Simulation summary

With r2SCAN, we obtain for the (10-17) surface of SrPd₂Ge (space group R-3m, rhombohedral) a work function of 2.93 eV.
Calculations on the (20-25) surface of La₂NiIr₃ (space group R-3m, rhombohedral) (spin-restricted) with r2SCAN yield a work function of 3.19 eV.
Calculations on the (0001) surface of Y₉Bi₂Te₈ (space group R-3m, rhombohedral) with r²SCAN+rVV10 yield a work function of 4.86 eV.
Calculations on the (01-11) surface of BaSn₂S₂ (space group P-3m1, trigonal) with r²SCAN+rVV10 yield a work function of 4.32 eV.
With r²SCAN+rVV10, we obtain for the (010) surface of HfTa₂Sb (space group Cmcm, orthorhombic) a work function of 3.38 eV.
Calculations on the (121) surface of Mg₄In (space group I4/m, tetragonal) with r2SCAN yield a work function of 3.76 eV.
With r2SCAN, we obtain for the (10-14) surface of ScMoC₂ (space group P6₃/mmc, hexagonal) a work function of 3.80 eV.
With r2SCAN, we obtain for the (001) surface of LaRhC (space group P4₂/mmc, tetragonal) a work function of 1.53 eV.
With r2SCAN, we obtain for the (11-22) surface of Li₂Hg (space group P6₂22, hexagonal) a work function of 3.27 eV.
Calculations on the (010) surface of zirconium tritelluride (space group Cmcm, orthorhombic) with r²SCAN+D4 yield a work function of 4.20 eV.
Calculations on the (112) surface of HfNb₂Sn (space group P4₂/mmc, tetragonal) with PBEsol yield a work function of 3.93 eV.
With r²SCAN+rVV10, we obtain for the (100) surface of HfNbO₄ (space group Cmmm, orthorhombic) a work function of 3.49 eV.